A 2D form of CoSeBr [#12] (number of layers: 1) was studied in LDA, where its electron affinity χ equals 4.69 eV.
CdHg3Zn6S10 [#6] was studied in Stillinger-Weber (force field), where its aggregate shear-wave velocity V_S equals 2.339 km/s and its Debye temperature from elastic constants equals 280.1 K.
Within r2SCAN, the (010) surface of Pb4SnS4Se [#8] (t_film = 6.3 Å) is found to have a theoretical smallest direct gap of 0.677 eV.
Within optB88-vdW, tantalum-site bismuth (BiTa) in TaWSSe3 [#187] (1 out of 6) is found to have a DOS within ~0.4 eV of E_F of 0.340 states/eV per atom.
Within r2SCAN, chlorine-site tellurium (TeCl) (site 1 of 2) in Rb4Cl3Br [#139] (1 out of 15) is found to have a cell spin magnetic moment of 1 μ_B and a max. atomic spin moment m_s of 0.744 μ_B.
Within LDA, the (100) surface of RbLiSe [#129] (t_film = 11.4 Å) is found to have an electron affinity χ of 2.27 eV.
I substituting for Se (site 1 of 2) in TaSe2 [Cm] (1 in 24) was studied in HSE06+D3(BJ) (remark: doubtful: the cell isn't fully relaxed), where its substitution energy E_sub equals -0.37 eV.
The (10-10) surface of NbMoSi [#189] (t_film = 17.9 Å) was studied in TASK, where its DOS within ~0.2 eV of E_F equals 0.424 states/eV per atom.